Simulation summary

* hexagonal Ag2AlBa (space group P6_3/mmc): r2SCAN N(EF) 0.53 per eV per atom
* Fe3Ni2Pd (space group Cmmm): r2SCAN N(EF) 0.55 per eV per atom
* trigonal In2N2NbTi3 (space group P3m1): r2SCAN N(EF) 0.54 per eV per atom
* CoPtGeAs (space group P3m1): r2SCAN N(EF) 0.46 per eV per atom
* Ag5SeO6 (space group C2/m): r2SCAN N(EF) 0.26 per eV per atom
* trigonal SnTe2 (space group P-3m1): r2SCAN+rVV10 N(EF) 0.32 per eV per atom
* orthorhombic Ge4Ni4Sr3 (space group Immm): r2SCAN N(EF) 0.55 per eV per atom
* Nb6MnAs2 (space group P-62m): r2SCAN N(EF) 0.53 per eV per atom
* monoclinic CoNSe (space group C2/m): r2SCAN+rVV10 N(EF) 0.42 per eV per atom
* cubic quadruple perovskite CaMn7O12: r2SCAN+U N(EF) 0.12 per eV per atom
* tetragonal AuIn2La (space group I4/mmm): r2SCAN N(EF) 0.48 per eV per atom
* Y4Mg3Zn (space group P4/mmm): r2SCAN N(EF) 0.83 per eV per atom
* tetragonal Li4O4Ta (space group I4/m): r2SCAN N(EF) 0.028 per eV per atom
* monoclinic GaPdY4 (space group C2/c): r2SCAN N(EF) 0.93 per eV per atom
* monoclinic NbSe4Ta (space group C2/m): r2SCAN+rVV10 N(EF) 0.58 per eV per atom
* rhombohedral La2O6RhZn (space group R-3): r2SCAN N(EF) 0.13 per eV per atom